At the PET-OMat-S (machine-learned potential) level, TaVMoO8 (space group Cm) (+2% uniaxial strain along [001]) shows an energy difference ΔE with respect to the unstrained lattice of 1.389 meV per atom and a uniaxial stress σ (positive in tension) of 1.461 GPa.
According to PBE, Ga4B3P7 (space group Cm) ([001] axis strained uniaxially by -1.5%) has an energy difference ΔE with respect to the unstrained lattice of 2.628 meV per atom and a uniaxial stress σ (positive in tension) of -3.377 GPa.
At the PBE level, SiO2 (space group C2/c) (biaxial ε_∥ = +0.8%, (010) plane) shows an energy difference ΔE with respect to the unstrained lattice of 0.330 meV per atom and a mean in-plane normal stress in the tension-positive convention of 0.692 GPa.
According to MACE-MPA-0 (machine-learned potential), La3NbO7 (space group Cmcm) (-3% uniaxial strain along [100]) has an energy difference ΔE with respect to the unstrained lattice of 7.654 meV per atom and a uniaxial stress σ (positive in tension) of -5.186 GPa.
At the SevenNet-0 (machine-learned potential) level, the copper indium aluminum sulfide CuInAl4S8 (space group R3m) ((11-20) biaxial strain, ε_∥ = -1.5%, ε_⊥ = 0) shows an energy difference ΔE with respect to the unstrained lattice of 5.268 meV per atom and a mean in-plane normal stress in the tension-positive convention of -3.095 GPa.
According to PET-OMat-S (machine-learned potential), a two-dimensional structure of hafnium sulfide HfS2 (uniaxial strain of +1% parallel to the shortest primitive vector) has an energy difference ΔE with respect to the unstrained lattice of 0.849 meV per atom and a 2D uniaxial stress σ (positive in tension) of 0.706 N/m.
According to PBEsol, Cu6GaSn (space group Pmm2) (+0.8% biaxial strain in the (001) plane) has an energy difference ΔE with respect to the unstrained lattice of 0.879 meV per atom and a mean in-plane normal stress in the tension-positive convention of 1.484 GPa.
According to PET-OMat-S (machine-learned potential), FePtNi6 (space group Cmcm) (+0.75% biaxial strain in the (010) plane) has an energy difference ΔE with respect to the unstrained lattice of 1.465 meV per atom and a mean in-plane normal stress in the tension-positive convention of 2.688 GPa.
According to MACE-MPA-0+D3(BJ) (machine-learned potential), AgO4I (space group I-42m) (biaxial ε_∥ = -1%, (001) plane) (remark: doubtful: it relaxed to a cell whose proportions differ from the given one's by over 8%) has an energy difference ΔE with respect to the unstrained lattice of 0.129 meV per atom and a mean in-plane normal stress in the tension-positive convention of -0.144 GPa.
At the rigid-ion Morse (force field) level, Ba3ZrTi2O9 (space group P4/mmm) (-1.2% biaxial strain in the (001) plane) shows an energy difference ΔE with respect to the unstrained lattice of 3.754 meV per atom and a mean in-plane normal stress in the tension-positive convention of -3.789 GPa.
According to PBE, Ni8GeSi7 (space group Pm) (+4.5% uniaxial deformation along [100], cell otherwise fixed) (remark: doubtful) has an energy difference ΔE with respect to the unstrained lattice of 18.59 meV per atom.
According to rev-vdW-DF2, HfSSe (space group P3m1) (-1.5% biaxial strain in the (0001) plane) has an energy difference ΔE with respect to the unstrained lattice of 5.227 meV per atom and a mean in-plane normal stress in the tension-positive convention of -2.432 GPa.
At the PET-OMat-S (machine-learned potential) level, the barium strontium titanium oxide BaSrTi2O6 (space group P4/mmm) ([001] axis strained uniaxially by -1.5%) shows an energy difference ΔE with respect to the unstrained lattice of 2.250 meV per atom and a uniaxial stress σ (positive in tension) of -3.849 GPa.
According to PBE, LiNbO2 (space group P63/mmc) (+0.5% biaxial strain in the (0001) plane) has an energy difference ΔE with respect to the unstrained lattice of 0.636 meV per atom and a mean in-plane normal stress in the tension-positive convention of 2.530 GPa.
At the PBE level, zircon-type ScPO4 (space group I4_1/amd) (biaxial ε_∥ = +1%, (001) plane) shows an energy difference ΔE with respect to the unstrained lattice of 1.149 meV per atom and a mean in-plane normal stress in the tension-positive convention of 2.075 GPa.
According to PET-OMat-S (machine-learned potential), the lanthanum lutetium aluminum oxide LaLuAl2O6 (space group I-42m) (biaxial ε_∥ = +2.4%, (100) plane) has an energy difference ΔE with respect to the unstrained lattice of 14.57 meV per atom and a mean in-plane normal stress in the tension-positive convention of 8.837 GPa.
According to SevenNet-0 (machine-learned potential), Ag2InN2I (space group I-4m2) ((001) biaxial strain, ε_∥ = +1.5%, ε_⊥ = 0) has an energy difference ΔE with respect to the unstrained lattice of 5.195 meV per atom and a mean in-plane normal stress in the tension-positive convention of 2.903 GPa.
According to PET-OMat-S (machine-learned potential), AuAgAl intermetallic (space group R3m) (applied [0001]–[11-20] shear of +1.2%) has an energy difference ΔE with respect to the unstrained lattice of 0.305 meV per atom and a shear stress component of 0.460 GPa.
At the PBEsol level, the magnesium copper phosphide MgCuP (space group Pnma) (biaxial ε_∥ = +2%, (100) plane) shows an energy difference ΔE with respect to the unstrained lattice of 7.512 meV per atom and a mean in-plane normal stress in the tension-positive convention of 4.199 GPa.
At the PBE level, the indium gallium nitride InGaN2 (space group P3m1) ([11-20] axis strained uniaxially by +3%) shows an energy difference ΔE with respect to the unstrained lattice of 6.795 meV per atom and a uniaxial stress σ (positive in tension) of 5.214 GPa.
At the PET-OMAD-S (machine-learned potential) level, Pb5Zr3Ti2O15 (space group Cm) (+2% uniaxial strain along [100], other dimensions held) shows an energy difference ΔE with respect to the unstrained lattice of 3.086 meV per atom and a uniaxial stress σ (positive in tension) of 3.439 GPa.
According to PBE, ScInN2 (space group P-6m2) (+1.2% uniaxial strain along [0001]) has an energy difference ΔE with respect to the unstrained lattice of 0.938 meV per atom and a uniaxial stress σ (positive in tension) of 1.840 GPa.
According to LDA, Pt2NiCu9 intermetallic (space group P4/mmm) (biaxial ε_∥ = -2%, (110) plane) has an energy difference ΔE with respect to the unstrained lattice of 8.909 meV per atom and a mean in-plane normal stress in the tension-positive convention of -6.328 GPa.
At the Stillinger-Weber (force field) level, 6H-ZnSe (space group P6_3mc) (+3% uniaxial deformation along [1-100], cell otherwise fixed) shows an energy difference ΔE with respect to the unstrained lattice of 6.700 meV per atom and a uniaxial stress σ (positive in tension) of 3.224 GPa.
According to LDA, BiSbS2I2 (space group Pmn2_1) ([100] axis strained uniaxially by +0.5%) has an energy difference ΔE with respect to the unstrained lattice of 0.100 meV per atom and a uniaxial stress σ (positive in tension) of 0.226 GPa.
At the r2SCAN+rVV10 level, hexagonal Ge2Bi2Te5 (space group P-3m1) (biaxial ε_∥ = -1%, (0001) plane) shows an energy difference ΔE with respect to the unstrained lattice of 1.683 meV per atom and a mean in-plane normal stress in the tension-positive convention of -0.830 GPa.
According to PBE, the tantalum oxide Ta2O5 (space group Pmmn) (biaxial ε_∥ = +1.5%, (001) plane) (remark: doubtful: it includes the strain energy of another functional's geometry) has an energy difference ΔE with respect to the unstrained lattice of -12.37 meV per atom.
According to PET-MAD-S 1.6 (machine-learned potential), Ge2Si (space group P3m1) ([11-20] axis strained uniaxially by +0.75%) has an energy difference ΔE with respect to the unstrained lattice of 0.344 meV per atom and a uniaxial stress σ (positive in tension) of 0.758 GPa.
According to Stillinger-Weber (force field), Hg2SeTe (space group R3m) (-1% uniaxial strain along [0001]) has an energy difference ΔE with respect to the unstrained lattice of 0.497 meV per atom and a uniaxial stress σ (positive in tension) of -0.514 GPa.
According to PET-OMat-S (machine-learned potential), the zirconium titanium nitride Zr4TiN5 (space group C2/m) (biaxial ε_∥ = -1.5%, (001) plane) has an energy difference ΔE with respect to the unstrained lattice of 7.743 meV per atom and a mean in-plane normal stress in the tension-positive convention of -7.264 GPa.
At the MACE-MPA-0 (machine-learned potential) level, the hafnium molybdenum nitride HfMoN2 (space group P-6m2) ((10-10) biaxial strain, ε_∥ = +1.6%, ε_⊥ = 0) shows an energy difference ΔE with respect to the unstrained lattice of 11.52 meV per atom and a mean in-plane normal stress in the tension-positive convention of 9.969 GPa.
According to Stillinger-Weber (force field), the cadmium zinc sulfide CdZn2S3 (space group P3m1) ([11-20] axis strained uniaxially by +1.5%) has an energy difference ΔE with respect to the unstrained lattice of 1.596 meV per atom and a uniaxial stress σ (positive in tension) of 1.633 GPa.